the reaction CH3OH* → CH2OH* + H* on Ru(0001) precovered with 1.3 cod per nm², 1.59 nm² cell, cod: 1,5-cyclooctadiene by harmonic transition-state theory on rev-vdW-DF2 (remark: this method missed its lab check on clean surfaces' barriers; any barrier to entering the layer is left out) -> log10 of the reactive sticking coefficient at 300 °C, neglecting site blocking by the layer -4.4